At the r²SCAN+rVV10 level, a Pca2_1 HfO2 (101) slab in vacuum (8 cation layers) (polar axis ∥ c, double-sided H2O adsorption at 5 per 36 Å² per face) (remark: not checked against measurements; includes the effect of the field from its faces' net charge) shows an excess energy per surface area (mean of both faces, relative to the crystal and free H2O at 0 K) of -0.638 J/m² and an energy relative to the bulk monoclinic (P21/c) phase and free H2O at 0 K of -136.4 meV per cation.
According to PBEsol ΔSCF on r²SCAN+rVV10 geometries, a surface O atom (bonded to Si, and to Mo of the adsorbate; 0.4 Å below the adsorbate-free surface's top heavy atom) beside the adsorbed product of the step O-Mo(NMe2)3* + H2O → O-Mo(NMe2)2(OH)* + HNMe2 (earlier: Mo(NMe2)4 binds at O-H and loses NMe2 as HNMe2) on α-cristobalite SiO2(101) surface with 4.9 single silanol groups per nm² (coverage 0.61 × 10¹⁴ cm⁻²) (remark: its lab check passed, but had no case like this; not fully relaxed in its magnetic state; the product may have lower forms) has a core-level O 1s binding energy (from the vacuum level of the adsorbate-free surface, calibrated to one measured line) of 536.68 eV and a core-level O 1s binding-energy shift (relative to the substrate's own line) of -1.26 eV.